compound & case & theory & remark & initial-state oxygen 1s core-electron binding energy minus its mean value in the film without defects [eV] & ΔE$_{B}$(O 1s, initial state) with respect to the same site in the defect-free cell [eV] \\
\hline
melt-quenched amorphous InGaZnO$_{4}$ (quench rate 270 K/ps) & O atom (bonded to 2 Ga and 1 Zn; 2.83 Å from the defect) at an O vacancy holding one H (charge +1; as H on metal; the missing O was bonded to 1 In and 3 Zn; nearest metals Zn at 1.9 Å, Zn at 1.9 Å, Zn at 2.3 Å, In at 2.4 Å and Ga at 3.6 Å) & r²SCAN & not checked against measurements; a learned potential made the glass; without the cell's charged background, about 0.2 eV higher per unit of positive charge; with the core hole its sign may differ & 0.64 & 0.06 \\
amorphous In-Ga-Zn-O (In:Ga:Zn = 5:1:6) & O atom (bonded to 4 In; 3.56 Å from the defect) at an O vacancy (charge +2; the missing O was bonded to 4 In; nearest metals In at 1.7 Å, In at 2.1 Å, In at 2.3 Å, In at 2.5 Å and Zn at 3.2 Å) & r²SCAN & not checked against measurements; a learned potential made the glass; includes a lasting rearrangement of the glass; without the cell's charged background, about 0.2 eV higher per unit of positive charge; with the core hole its sign may differ & -0.29 & 0.18 \\